Computed values

compound	symmetry	case	functional	remark	result
NbMo2ReS8	Pmm2	-	LDA+SOC	-	density of states within about 0.4 eV of the Fermi energy 0.398 states/eV per atom
indium aluminum nitride (In5AlN6)	#146	C_N center (site 3 of 4), substitution level 1/12	RPBE	doubtful: the moment doesn't fit the electron count, so bands are partly filled on this k-mesh	net μ_spin per cell 0.750 μB; largest local magnetic moment (spin contribution) 0.361 μB